- RuO<sub>4</sub> in C2/c, #15, under 6 GPa pressure: HSE06+D3 calculated energy band gap 3.48 eV
- Al<sub>3</sub>YN<sub>4</sub> in I-42m, #121: DFT-PBEsol formation energy from the elements -1.34 eV/atom
- Ni<sub>2</sub>Nb in P6/mmm, #191: DFT (LDA) formation energy from the elements -0.18 eV/atom
- B1 BaO, under 2 GPa pressure: DFT-PBEsol low-frequency dielectric constant 79.4; vs expt.: BaO (Fm-3m) at ambient pressure: static permittivity 34 (298 K)
- Ga<sub>2</sub>Fe<sub>2</sub>YC in P4/mmm, #123: PET-OMat-S (machine-learned potential) (remark: without LO-TO splitting) highest optical phonon frequency at Γ 524 cm^-1
- BaAl2O4 in C2: DFT-r2SCAN highest Γ-point phonon frequency of the simulation cell 970.8 cm^-1
- Ga<sub>4</sub>Co<sub>6</sub>VMn in C2/m, #12: DFT-PBEsol density of electronic states g(E) within roughly 0.4 eV on either side of the Fermi level 0.643 states/eV per atom, spin polarization near E<sub>F</sub> 30.58 %, Voigt–Reuss–Hill shear modulus 83.88 GPa, Hill-averaged Young's modulus 221.8 GPa, highest Γ-point phonon frequency of the simulation cell 300.8 cm^-1, largest atomic spin magnetic moment 2.893 Bohr magnetons
- NiIrY<sub>2</sub>B<sub>2</sub>N<sub>2</sub> in P-4m2, #115: DFT-PBEsol (remark: without LO-TO splitting) highest optical phonon frequency at Γ 1003 cm^-1
- Ca3Hf2ZrN6 in C2/m: PET-MAD-S 1.6 (machine-learned potential) formation energy from the elements -1.83 eV/atom
- ordered BeSiP<sub>0.5</sub>Sb<sub>1.5</sub> in C2, #5: PET-OMat-S (machine-learned potential) (remark: without LO-TO splitting) highest optical phonon frequency at Γ 551 cm^-1
- ordered MoS<sub>1.75</sub>Te<sub>0.25</sub> in R3m, #160: BLYP V/N 21.0 Å3/atom
- Rh<sub>3</sub>YP in I4mm, #107: mBEEF formation energy from the elements -0.98 eV/atom
- HfVAl2 in I4/mmm: OFR2 density of electronic states g(E) within roughly 0.2 eV on either side of the Fermi level 0.563 states/eV per atom, average Fermi velocity 4.091 10⁵ m/s
- β-ZrSi, +3% biaxial strain parallel to (010), zero out-of-plane strain: DFT-PBEsol frequency of the lowest Γ-point optical mode (negative values denote imaginary frequencies) 139.8 cm^-1
- VRuCoSi3 in R3m: DFT-r2SCAN length of lattice vector a 3.826 Å, lattice parameter c 19.83 Å, ρ 5.851 g/cm³, mean NN distance 2.324 Å, smallest first-neighbour distance of silicon 2.248 Å, longest Si–X distance (X = first-shell neighbor) 2.741 Å
- AuCu in P213: SG4 density of electronic states g(E) within roughly 0.2 eV on either side of the Fermi level 0.360 states/eV per atom
- TlCu<sub>2</sub>BSe<sub>4</sub> in I-4, #82: PET-OMAD-S (machine-learned potential) V/N 20.6 Å3/atom
- AlAgCo<sub>2</sub> in P3m1, #156, -1% strain applied along the [1-100] axis: DFT-HSE06 calculated energy band gap 0.00 eV
- ordered In<sub>0.25</sub>Al<sub>0.75</sub>As<sub>0.25</sub>Sb<sub>0.75</sub> in R3m, #160: DFT-HSE06 calculated energy band gap 1.13 eV
- Zn<sub>5</sub>Ni<sub>4</sub>Cu in P4/mmm, #123: MACE-MPA-0 (machine-learned potential) elastic modulus C<sub>44</sub> 98.25 GPa, Poisson's ratio ν<sub>H</sub> in the Hill approximation 0.334, polycrystalline P-wave velocity 4.933 km s⁻¹, polycrystalline transverse sound velocity 2.462 km s⁻¹, elastic-constant Debye temperature T<sub>D</sub> 356.5 K
- Ga2GeSe in I-42d, at 4 GPa: DFT (LDA) V/N 21.7 Å3/atom
- CuLaMg<sub>2</sub> in F-43m, #216: LAK density of electronic states g(E) within roughly 0.2 eV on either side of the Fermi level 0.524 states/eV per atom, average Fermi velocity 3.504 10⁵ m/s
- RbICl<sub>2</sub> in R-3m, #166: HSE03 average electron effective mass 0.88 mₑ
- AuCdSr<sub>2</sub> in Amm2, #38: DFT-r2SCAN electron-phonon resistivity at 300 K 27.2 μΩ·cm